Calculated properties

crystal & system & method & remark & relative energy (bulk P42/mnm rutile plus free NH3 at 0 K taken as zero) [meV per cation] \\
\hline
free-standing rutile (P42/mnm) TiO2(100) slab with 6 cation layers & 2×2 supercell, 3 NH3 adsorbed on each surface per 54 Å² cell & r2SCAN on r2SCAN+rVV10 geometries & not checked against measurements; these methods wrongly put other TiO2 phases below rutile & 14.1 \\